Calculated properties

## As dangling bond (backed by one Al, one Ga and one In) near the interface of Al2O3 on As-terminated In0.5Ga0.5As(001), 1.0 Å into the In0.5Ga0.5As from interface 2, the lower As-terminated (001) face of In0.5Ga0.5As against Al2O3, total charge 0, reaction: As-H → bare As + H on a nearby anion
HSE06 results
remark: one path at one site in one model; may include a change elsewhere in the stack; not checked against measurements
ΔE = E_final − E_initial: 0.36 eV